DFT results

compound & space group & system & experimental value & functional & remark & result \\
\hline
Lu$_{3}$Sc$_{2}$Te$_{7}$ & C2/m, No. 12 & - & - & r2SCAN & - & magnetic moment per atom 0.0 μB/atom \\
Tb2PdGe2 & C2/m & - & - & r2SCAN+rVV10 & - & K$_{0}$ 103 GPa \\
wolframite InTaO$_{4}$ & P2/c, No. 13 & gap: G0W0, wavelength: 589, thickness: 500 & - & G₀W₀@r2SCAN & - & calculated G0W0 band gap to which the spectrum is shifted 5.73 eV \\
ZrSi2 & Cmcm & (131) surface & ZrSi2 (Cmcm): work function = 3.95 eV & PBEsol & - & work function φ 4.3 eV \\
CaCdGa & Pnma, No. 62 & - & - & r2SCAN+rVV10 & - & K$_{0}$ 52 GPa \\
Sr$_{2}$Rh$_{3}$ & Cmce, No. 64 & - & - & r2SCAN & - & K$_{0}$ 77 GPa \\
perovskite CaCrO$_{3}$ & - & - & - & r2SCAN+U+rVV10 & - & G 110 GPa; tensile modulus 278 GPa \\
FeCo$_{2}$B & Pnma, No. 62 & (011)-oriented surface & - & r2SCAN & - & surface energy γ 2.7 J/m² \\
alpha-Zn$_{3}$P$_{2}$ & - & - & band gap = 1.5 eV (tetragonal, direct) & HSE06 & - & calculated band-gap energy 1.2 eV \\
ZnMnSi2O6 & C2/c & element: O, face: (1 1 0) & - & r2SCAN+U & - & surface oxygen vacancy formation energy 5.20 eV \\
LuYO$_{3}$ & Pnma, No. 62 & - & - & r2SCAN+rVV10 & - & K$_{0}$ 165 GPa \\
Cu$_{2}$BeGeS$_{4}$ & I$\bar{4}$2m, No. 121 & - & - & HSE06 & - & formation enthalpy -0.6 eV per atom \\
NbGe$_{38}$Sb$_{7}$I$_{8}$ & R3, No. 146 & - & - & r2SCAN, without spin-orbit coupling, averaged at 300 K, over all directions & - & direction-averaged hole mass 1.88 m_0 \\
RbTmW$_{2}$O$_{8}$ & P$\bar{3}$m1, No. 164 & - & - & HSE06 & 4f moments left out & magnetic moment per atom 0.0 μB/atom \\
LaPd$_{2}$Au & Pmma, No. 51 & (001)-oriented surface & - & r2SCAN & - & surface energy γ 1.0 J/m² \\
Zn$_{2}$TaN$_{3}$ & Cmc2$_{1}$, No. 36 & - & - & HSE06 & - & calculated minimum direct band gap 3.67 eV; theoretical density 7.71 g/cm^3; decomposition energy (negative if stable) -66 meV per atom \\
K$_{2}$SrSnTe$_{4}$ & I$\bar{4}$2m, No. 121 & - & - & HSE06 & - & calculated minimum direct band gap 1.63 eV; calculated band gap including spin-orbit coupling 1.57 eV \\
BaSrPb$_{2}$O$_{6}$ & Pmc2$_{1}$, No. 26 & - & - & r2SCAN+rVV10 & - & formation enthalpy -2.0 eV per atom \\
Cu$_{2}$InGaS$_{4}$ & I$\bar{4}$2m, No. 121 & - & - & HSE06 & - & calculated minimum direct band gap 1.47 eV; calculated band gap including spin-orbit coupling 1.46 eV \\
SnSiSe2 & Pmc21 & (111) surface & - & r2SCAN+rVV10 & - & surface energy γ 0.4 J/m² \\
K$_{3}$Au$_{3}$Tl$_{2}$ & Cmcm, No. 63 & - & - & r2SCAN & - & average volume per atom 30 Å³/atom \\
Tl$_{2}$SrTe$_{2}$ & R$\bar{3}$m, No. 166 & - & - & HSE06 & - & calculated band-gap energy 1.5 eV \\
perovskite CaTiO$_{3}$ & Pnma, No. 62 & - & band gap = 3.4 eV (ceramic, approximate) & HSE06 & - & calculated band-gap energy 3.9 eV \\
Y11Ir4Tl9 & Cmmm & (010) surface & - & r2SCAN & - & surface energy γ 1.1 J/m² \\